Task: estimate the r2SCAN ΔSCF on r2SCAN+rVV10 geometries result for a surface N atom (bonded to 2 H and Si, and to Al of the adsorbate; level with the adsorbate-free surface's top heavy atom; one of 2 alike) beside the adsorbed product of the step N-AlMe(OiPr)* + NH3 → N-Al(NH2)(OiPr)* + CH4 (earlier: AlMe2(OiPr) monomer binds at N-H and loses Me as CH4) on β-Si$_3$N$_4$ (0001) with surface densities of 6.0 nm⁻² for NH$_2$ and 6.0 nm⁻² for NH (coverage 0.67 per nm²) (remark: its lab check passed, but had no case like this; the product may have lower forms).
Answer: N 1s BE (vs. E$_{vac}$ of the adsorbate-free surface, one-point calibration to experiment) 402.68 eV, N 1s binding energy shift relative to the substrate peak 2.26 eV, initial-state component of the N 1s binding energy shift with respect to the substrate line 1.43 eV and final-state component of the N 1s CLS (referenced to the substrate line) 0.83 eV

Q: What does HSE06 ΔSCF on r2SCAN+rVV10 geometries give for an N atom (in C6H19BHfN3O2; bonded to 2 C and Hf; one of 3 alike) of the adsorbed product of the step B-O-H* + Hf(NMe2)4 → B-O-Hf(NMe2)3* + HNMe2 (earlier: BCl3 binds at O-H and loses Cl as HCl, then H2O replaces the grafted group's Cl with OH, releasing HCl (twice)) on hydroxylated α-cristobalite SiO$_2$(101) (single silanols, 4.9 OH/nm²) (coverage 0.61 per nm²) (remark: its lab check passed, but had no case like this; the product may have lower forms)?
A: The N 1s BE (vs. E$_{vac}$ of the adsorbate-free surface, one-point calibration to experiment) is 402.98 eV.